First-principles data

| compound | space group | system | theory | result |
|---|---|---|---|---|
| WZrS3Se | P3m1 | on the lattice of WMoS3Se | LDA | density of states within about 0.4 eV of the Fermi level 0.371 states/eV per atom |
| Ge₆Sn₂Se₇Te | Pm | -1.5% biaxial strain in the (001) plane | r²SCAN | energy relative to the unstrained cell 2.917 meV/atom; mean in-plane stress, positive in tension -1.149 GPa |